compound, space group, case, functional, result, experiment
ordered AlP0.8As0.2, No. 160, -, PET-MAD-S 1.6 (machine-learned potential), formation energy -0.71 eV per atom, -
ScBN2, P4/mmm, -, DFT (PBEsol), density 3.812 g/cm³; mean distance to the nearest neighbour 2.086 Å; lattice constant a 2.951 Å; lattice constant c 4.191 Å; mean distance from the B site to its 6 nearest neighbours 2.089 Å, -
VCsS2O6, No. 9, -, PBE+U, formation energy -2.03 eV per atom, -
FeTeSe, No. 31, -1.5% uniaxial strain along [010], rSCAN, calculated band gap 0.67 eV, -
rock-salt GaAs, -, -, GFN1-xTB (tight binding), shear modulus (Hill average) 22.08 GPa; Young's modulus (Hill average) 59.76 GPa; energy relative to the zinc blende structure 213.3 meV/atom, "GaAs (F-43m): shear modulus 47 GPa (polycrystal, 298 K), Young's modulus 119 GPa (single crystal)"
ordered Mg0.25Hg0.25Zn0.5S, No. 156, +2.4% biaxial strain in the (0001) plane, DFT (PBE), "energy relative to the unstrained cell 7.870 meV/atom; mean in-plane stress, positive in tension 2.373 GPa", -
Pb3Se2Te, No. 164, -, DFT (PBEsol), volume 29.9 Å³ per atom, -
ordered Hg0.5Zn0.5S, No. 3, -, DFT (PBEsol), calculated band gap 0.34 eV, -